Calculated properties

| formula | space group | case | functional | computed Eg (direct) [eV] |
|---|---|---|---|---|
| CaHfTa₂O₈ (calcium hafnium tantalum oxide) | No. 3 | -1.6% uniaxial strain along [001] | HSE06@PBE | 5.984 |